Calculated properties

clean Co(0001) single-crystal surface, ordered monolayer of the sulfonic acid C4H10O3S (R-SO3H → RSO3* + ½ H2, R = butyl), grafting density 3.81 molecules/nm², 1 per simulation cell
functional: r2SCAN+rVV10 on rev-vdW-DF2 geometries
remark: not checked against measurements; uncertain by about 0.2 μB
Δμ$_{spin}$ of the ferromagnetic slab (coated − uncoated): 0.4 μB per molecule